DFT results

Ba2Tl2O5 (space group Ima2)
functional: GGA-PBEsol
formation enthalpy: -1.65 eV atom⁻¹